compound & symmetry & case & theory & share of Se s in the states at a free layer's Fermi level [%] & share of Se p in the states at a free layer's Fermi level [%] \\
\hline
GaAlSbSe & P$\bar{3}$m1, no. 164 & orbitals: Al Ga Sb Se & r²SCAN+rVV10 & 1 & 2 \\